DFT results

formula & space group & system & theory & work function [eV] \\
\hline
Ti-Au-Al compound TiAuAl$_{2}$ & #123 & (212) surface plane & r2SCAN & 4.31 \\